Calculated properties

When CaSb (P63/mmc) is calculated with PET-OMat-S (machine-learned potential), the atomic volume is 33 Å3/atom.